According to DFT-r2SCAN, GaAl3P2As2 (space group Pmm2) (at 1.5 GPa) has a frequency of the lowest Γ-point optical mode (negative values denote imaginary frequencies) of 88.30 1/cm, a lattice thermal conductivity (κxx + κyy + κzz)/3 at 300 K of 43.03 W/m-K and an isotopically pure lattice thermal conductivity κ_pure at 300 K, averaged over x, y and z of 43.53 W/m-K.

According to DFT-HSE06, MoCu₂ (space group R3̄m, #166) has a frequency of the lowest Γ-point optical mode (negative values denote imaginary frequencies) of 92.68 1/cm.

According to DFT-PBEsol, TiNbO₄ (space group I4̄m2, #119) (+1% uniaxial strain along [001]) has a frequency of the lowest Γ-point optical mode (negative values denote imaginary frequencies) of 123.0 1/cm.

According to DFT-r2SCAN, Nb₂W₃Cr₄ (space group P3̄m1, #164) has a frequency of the lowest Γ-point optical mode (negative values denote imaginary frequencies) of 120.6 1/cm.